{"formula": "Sn₂TiO₄", "sg": "No. 135", "case": "Tl dopant on a Sn site (TlSn), 1 in every 8 substituted", "xc": "r2SCAN+rVV10", "ΔE_sub [eV]": 1.22}
{"formula": "Ga₃Al₄N₇", "sg": "No. 8", "case": "Ge dopant on a Ga site (GeGa) (site 1 of 3), 1 in every 6 substituted", "xc": "HSE06", "computed widest gap in the density of states around EF [eV]": 4.083, "computed HOMO-LUMO gap [eV]": 0.000}
{"formula": "TiRhSi(100)", "sg": "No. 62", "case": "9.3 Å thick film", "xc": "r2SCAN+SOC", "work function Φ [eV]": 3.37}
{"formula": "TaCo₂Al(110)", "sg": "No. 225", "case": "4.2 Å thick film", "xc": "PBEsol+DMFT", "maximum long-time d-shell magnetic moment in the paramagnetic phase [μ_B]": 0.212, "highest instantaneous on-site magnetic moment of the d electrons [μ_B]": 1.440, "ratio of the quasiparticle effective mass to the band mass": 1.260}
{"formula": "Mg₈PSe₇", "sg": "No. 8", "case": "distant dopant pair", "xc": "PBEsol+D3(BJ)", "net spin magnetization integrated over the cell [μ_B]": 2, "largest atomic spin magnetic moment [μ_B]": 0.298}
{"formula": "HgS", "sg": "No. 136", "case": "neutral S on the Hg site (SHg), Hg-rich case, periodic cell with 32 atoms", "xc": "PET-MAD-S 1.6+D3(BJ) (machine-learned potential)", "energy of formation [eV]": 2.43}
{"formula": "MnCo₂(010)", "sg": "No. 63", "case": "12.7 Å thick film", "xc": "r2SCAN", "computed band-gap energy [eV]": 0.00}
{"formula": "Sn₅S₈Se₂", "sg": "No. 12", "xc": "r2SCAN+D3(BJ)-ATM", "remark": "doubtful: the k-points may have missed a band edge, or a crossing of bands", "electron effective mass m* [m0]": 0.43}